First-principles data

monoclinic C₁₆H₆O₈Zn₂ in C2/c, No. 15 was studied in r2SCAN+rVV10, where its volume per atom equals 11.4 Å^3/atom.
FeCu4Zn5 in P4/mmm was studied in DFT (r2SCAN), where its shear modulus equals 49.4 GPa, its E-modulus equals 132 GPa, its Poisson's ratio equals 0.34, its calculated density equals 8.48 g/cm³, its incompressibility K equals 135 GPa and its universal anisotropy factor AU equals 3.1.
rhombohedral AgCu₂Pd₄ in R3̄m, No. 166 was studied in DFT (r2SCAN), where its plasma frequency equals 5.97 eV, its root mean square (RMS) electron velocity on the Fermi surface equals 5.35 ×10⁵ m/s, its electrical resistivity times electron MFP equals 8.55 ×10⁻¹⁶ Ω m², its minimum plasma frequency equals 4.65 eV, its maximum plasma frequency equals 6.53 eV and its best-axis ρλ equals 6.79 ×10⁻¹⁶ Ω m².
Within DFT (r2SCAN), CaRuF5 in C2/c is found to have an energy above the convex hull of 35 meV per atom, an E_coh of 4.68 eV per atom and a calculated density of 3.73 g/cm³.
orthorhombic Bi₂Cs₂LiSc in Ibam, No. 72 was studied in r2SCAN+rVV10, where its Vzz(Cs) equals -0.76 ×10²¹ V/m², its cesium electric field gradient (EFG) asymmetry parameter equals 0.78, its Cs quadrupolar coupling magnitude equals 0.063 MHz, its highest-frequency Cs NQR line equals 0.013 MHz, its Vzz(Li) equals 0.076 ×10²¹ V/m² and its lithium electric field gradient (EFG) asymmetry parameter equals 0.71.
Ag2As2O7 in Fd-3m was studied in DFT (r2SCAN), where its first-neighbor distance r(As–O) equals 1.85 Å and its first-neighbor distance r(Ag–O) equals 2.11 Å.
tetragonal Co₅TaTi₄ in P4/mmm, No. 123 was studied in DFT (r2SCAN), where its reflectance (λ = 450 nm) equals 53 %, its reflectance (λ = 550 nm) equals 48 %, its reflectance (λ = 633 nm) equals 47 % and its reflectance (λ = 650 nm) equals 47 %.
Within r2SCAN + spin-orbit coupling, monoclinic Ge₇Si₉ in Pm, No. 6 is found to have a SOC-induced valence-band spin splitting of 0.00 meV and a spin splitting of the conduction band of 2 meV.
monoclinic CsMnNpS₃ in P2₁/m, No. 11 was studied in r2SCAN+rVV10, where its centre of gravity of the occupied Np 5f states with respect to the top of the valence band equals -0.80 eV, its sulfur 3p occupation number per atom equals 4.8 and its centre of gravity of the occupied S 3p states with respect to the top of the valence band equals -3.61 eV.
Within r2SCAN+rVV10, monoclinic Cl₇Cu₂Pb₂ in C2/m, No. 12 is found to have a me* of 1.50 m_0.
Within r2SCAN+rVV10 shifted to the HSE06 gap, monoclinic C₁₈H₁₄FNO₄ in P2₁, No. 4 is found to have a zero-frequency electronic refractive index of 1.75, a high-frequency dielectric constant of 3.05, a n(589 nm) of 1.79, a birefringence in the long-wavelength limit of 0.240, a birefringence (λ = 589 nm) of 0.268 and an Abbe coefficient of 26.
Within r2SCAN+rVV10, trigonal Br₂ClK₃ in P3̄m1, No. 164 is found to have a ΔE(VB1–VB2) of 0.00 eV.
tetragonal Mo₇Ti in P4/mmm, No. 123 was studied in DFT (r2SCAN), where its nearest-neighbour spacing d(Mo–Mo) equals 2.72 Å and its first-neighbor distance r(Ti–Mo) equals 2.73 Å.
Within DFT (r2SCAN), HfFe4Ir in F-43m is found to have a Hf-projected spin moment magnitude from a calculation with spin-orbit coupling of 0.34 μB, a Fe-projected spin moment magnitude from a calculation with spin-orbit coupling of 2.71 μB, an Ir-projected spin moment magnitude from a calculation with spin-orbit coupling of 0.81 μB and a total spin moment M_spin with spin–orbit coupling (SOC) of 10.68 μB per formula unit.
Within DFT (r2SCAN), hexagonal Al₂CaZn₃ in P6/mmm, No. 191 is found to have a plasma frequency of 5.51 eV, a root mean square (RMS) electron velocity on the Fermi surface of 8.36 ×10⁵ m/s, an electrical resistivity times electron MFP of 14.4 ×10⁻¹⁶ Ω m², a minimum plasma frequency of 5.30 eV, a maximum plasma frequency of 5.90 eV and a best-axis ρλ of 13.3 ×10⁻¹⁶ Ω m².
Within DFT (r2SCAN), tetragonal Al₄NiSi₂Sr in P4/mmm, No. 123 is found to have a maximum ρλ over the transport axes of 31.5 ×10⁻¹⁶ Ω m².
trigonal KLaMo₂O₈ in P3̄m1, No. 164 was studied in DFT (r2SCAN), where its mh* (ab plane) equals 3.9 m_0 and its c-axis hole mass mh,c equals 9.3 m_0.
Within DFT (r2SCAN), monoclinic Pt₂SbSnSr in P2₁/m, No. 11 is found to have a width of the hyperbolic region of 0.00 eV and a mean imaginary part of the interband dielectric function from 800 to 2500 nm of 26.
Within DFT (r2SCAN), monoclinic Ni₂Sc₂Zn₃ in C2/m, No. 12 is found to have an average Sc Bader charge of 1.52 e, an average Ni Bader charge of -1.02 e and an average Zn Bader charge of -0.33 e.
Within DFT (r2SCAN), rhombohedral Dy₃Li₄PmSe₈ in R3̄m, No. 166 is found to have a mh* (ab plane) of 1.9 m_0 and a c-axis hole mass mh,c of 0.35 m_0.
pabstite (BaO₉Si₃Sn) was studied in GW (G0W0 from r2SCAN), where its calculated band gap Eg equals 7.14 eV.
Within DFT (r2SCAN), hexagonal Bi₃Sn₃Zr₁₀ in P6̄2m, No. 189 is found to have an average volume of zirconium atoms by Bader partitioning of 18.8 Å^3, an average volume of tin atoms by Bader partitioning of 30.2 Å^3 and an average volume of bismuth atoms by Bader partitioning of 31.2 Å^3.
Within DFT (r2SCAN), monoclinic Cs₂O₁₂Pu₃Tl in C2/m, No. 12 is found to have a first-neighbor distance r(Pu–O) of 1.79 Å, a first-neighbor distance r(Tl–O) of 2.01 Å and a first-neighbor distance r(Cs–O) of 3.15 Å.
hexagonal AlNiPdZr in P6₃mc, No. 186 was studied in DFT (r2SCAN), where its N_4d(EF) of Zr in states/(eV·Zr atom) equals 1.02, its N_3d(EF) of Ni in states/(eV·Ni atom) equals 0.37, its N_4d(EF) of Pd in states/(eV·Pd atom) equals 0.19 and its N_3p(EF) of Al in states/(eV·Al atom) equals 0.81.